Computed values

crystal & symmetry & functional & crystal density [g/cm^3] & avg. NN distance r$_{NN}$ [angstrom] & unit cell dimension a [angstrom] & lattice parameter c [angstrom] & average of the 12 shortest interatomic distances from the Ti site [angstrom] \\
\hline
TiPt2Ni & I4/mmm & PBEsol & 15.01 & 2.680 & 3.828 & 7.502 & 2.689 \\